Simulation summary

Q: What does DFT-PBEsol give for Mg2GeO4 [P-3m1] (remark: doubtful)?
A: The average of the 4 shortest interatomic distances from the Ge site is 1.776 Å.

Task: estimate the hybrid DFT (HSE06) result for germania (GeO₂) [C2/m, No. 12].
Answer: average of the 4 shortest interatomic distances from the Ge site 1.734 Å